DFT results

MAX-phase Zr₂GaC / r2SCAN / mass density 6.44 g/cm^3 / energy relative to the most stable decomposition products 38 meV atom⁻¹ / cohesive energy (E_coh) 6.28 eV atom⁻¹ / DOS(EF) 0.30 per eV per atom
ordered IrGa₀.₅Al₀.₅ (331) surface in Fm-3m, #225 / r2SCAN / specific surface energy 1.85 J m-2
Cs₂TlUCl₆ in P2₁/c, #14 / r²SCAN+rVV10 / mean atomic volume 35.9 Å³ per atom
Ti7Sn16SeO48 in Cmmm / HSE06 / mean atomic volume 11.5 Å³ per atom
Ge₂Sb in C2/m, #12 / r2SCAN / ΔHf 0.06 eV atom⁻¹
Ba₅Sc₂Sn₂O₁₁F₂ in I4/mmm, #139 / r2SCAN / bulk modulus B0 119 GPa
YBiAsI₃ in P3, #143 / HSE06 / computed band gap 1.36 eV
Y₂BiTaO₇ in C222₁, #20 / PBEsol / magnetic moment per atom 0.00 Bohr magnetons per atom
Cd₃(BO₃)₂ (01-12) surface in R-3c, #167 / r2SCAN / ionization potential 6.16 eV
HgMn₆O₁₃ in P-1, #2 / r²SCAN+U / mean atomic volume 12.3 Å³ per atom
CsSc2PaS4 in P-6m2 / r2SCAN / ΔHf -1.91 eV atom⁻¹
Sc₂NiGe₆ (021) surface in Cmmm, #65, without spin polarization / r2SCAN / specific surface energy 1.17 J m-2